Computed values

| Formula | System | Theory | Remark | Result |
|---|---|---|---|---|
| an O vacancy with added NH near the interface of orthorhombic Hf0.5Zr0.5O2(100) on amorphous Al2O3 | 0.7 Å into the amorphous Al2O3 from interface 1 | HISS | one site in one model; a lower structure may be missing; not checked against measurements | passivation reaction energy (negative if exothermic) exchanging atoms with N2 molecules and H2 molecules (Fermi level at mid-gap of orthorhombic Hf0.5Zr0.5O2) 1.06 eV; passivation reaction energy (negative if exothermic) from NH3, releasing H2 (Fermi level at mid-gap of orthorhombic Hf0.5Zr0.5O2) 2.28 eV |
| O vacancy with added NH near the interface of SiO2 on Si0.75Ge0.25(001) strained to Si | z = 0.3 Å into Si0.75Ge0.25, with z = 0 at interface 1 | HISS | one site in one model; not checked against measurements | passivation ΔE referenced to molecular N2 and H2, midgap Fermi level of Si0.75Ge0.25, negative if exothermic -2.95 eV; passivation reaction energy (negative if exothermic) from NH3, releasing H2 (Fermi level at mid-gap of Si0.75Ge0.25) -1.72 eV |
| O vacancy with added NH near the interface of SiO2 on the polar faces of 4H-SiC | 0.9 Å into the amorphous SiO2 from interface 1, the Si face (0001) of 4H-SiC against SiO2 | HISS | one site in one model; not checked against measurements | passivation reaction energy (negative if exothermic) exchanging atoms with N2 molecules and H2 molecules (Fermi level at mid-gap of 4H-SiC) -2.99 eV; passivation reaction energy (negative if exothermic) from NH3, releasing H2 (Fermi level at mid-gap of 4H-SiC) -1.76 eV |